Computed values

a-HfO2 slab with 6.7 surface OH per nm², reaction [C6H4FN]H* + Hf(NMe2)4 → [C6H4FN]Hf(NMe2)3* + HNMe2 (Hf(NMe2)4 = tetrakis(dimethylamido)hafnium) at a full inhibitor layer of FC6H4NH2 (bound by FC6H4NH2 + OH* → C6H5NF* + H2O; 3.3 per nm²), less one molecule per cell,, A = 1.19 nm², P = 10 Pa by transition-state theory on rev-vdW-DF2//r²SCAN+rVV10 (remark: not checked against measurements; one patch of a glass that a learned potential made; other bonds change too; with estimated vibrations) => log10 of the site-normalised net rate (s⁻¹) at 150 °C, parallel reactions not considered -6.0, log10 of the site-normalised net rate (s⁻¹) at 250 °C, parallel reactions not considered -6.0, log10 of the site-normalised net rate (s⁻¹) at 350 °C, parallel reactions not considered -6.0
bare Ru(0001), reaction C7H18NSi* + H2 → SiMe3(NEt2) + H* at a full inhibitor layer of (diethylamino)trimethylsilane (bound by SiMe3(NEt2) → SiC7H18N* + ½ H2; 1.9 per nm²), 1.57 nm² cell by r²SCAN+rVV10 (remark: this method missed its lab check on layers' densities and losses; includes a rearrangement of the surface; the adsorbed molecule has a nearly broken bond; the saddle covers only part of the step) => activation barrier relative to the adsorbed state 0.07 eV
methylated amorphous SiO2 (a model of SiOCH), with 2.8 Si-CH3 and 1.4 OH per nm², reaction O-H* + CCTBA → O-Co2(CO)6(C6H10·H)* (CCTBA = dicobalt hexacarbonyl tert-butylacetylene), 1.45 nm² cell by rev-vdW-DF2//r²SCAN+rVV10 (remark: r2SCAN+rVV10 missed its lab check on barriers; a lower path may exist; one patch of a glass that a learned potential made; the slab may have a lower form) => activation barrier relative to the adsorbed state 1.94 eV, apparent activation energy relative to the separated reactants 1.28 eV
clean Cu(111), reaction [C2H3O2]* + HfCp2Me2 → Me* + [C2H3O2]Hf(C5H5)2Me* (HfCp2Me2 = bis(cyclopentadienyl)dimethylhafnium) at a full inhibitor layer of acetic acid (bound by AcOH → C2H3O2* + ½ H2; 6.7 per nm²), less one molecule per cell,, 1.48 nm² supercell by optB88-vdW//r²SCAN+rVV10 (remark: not checked against measurements) => adsorbed-product state energy with respect to the isolated reactants -1.43 eV
bare TiN(100) slab, reaction [C4H9S]* + ZnEt2 → Et* + [C4H9S]ZnEt (ZnEt2 = diethylzinc) at a full inhibitor layer of butanethiol (bound by BuSH → C4H9S* + ½ H2; 5.6 per nm²), 1.78 nm² supercell by r²SCAN+rVV10 (remark: not checked against measurements; other bonds change too; the reference layer relaxed to a lower form) => ΔE, separated reactants → separated products 2.08 eV
Mo(110) with a (2×1) overlayer of 0.5 ML O in threefold hollow sites, reaction [C4H9S]* + MoCl5 → Cl* + [C4H9S]MoCl4 at a full inhibitor layer of butanethiol (bound by BuSH → C4H9S* + ½ H2; 5.0 per nm²), 1.82 nm² supercell by rev-vdW-DF2//r²SCAN+rVV10 (remark: not checked against measurements; an unconfirmed saddle; the adsorbed precursor is ionized, so this holds only at about one per cell) => activation barrier relative to the adsorbed state 1.64 eV
clean W(110), reaction [C4H9O3P]H* + MoF6 → [C4H9O3P]MoF5* + HF at a full inhibitor layer of butylphosphonic acid (bound by BuPO3H2 → PC4H10O3* + ½ H2; 5.4 per nm²), less one molecule per cell,, A = 1.48 nm², P = 10 Pa by transition-state theory on optB88-vdW//r²SCAN+rVV10 (remark: not checked against measurements; a higher saddle may lie on the way; an unconfirmed saddle; the reference layer relaxed to a lower form; with estimated vibrations) => log10 of the site-normalised net rate (s⁻¹) at 250 °C, parallel reactions not considered 3.8, log10 of the site-normalised net rate (s⁻¹) at 400 °C, parallel reactions not considered 4.1, log10 of the site-normalised net rate (s⁻¹) at 550 °C, parallel reactions not considered 4.1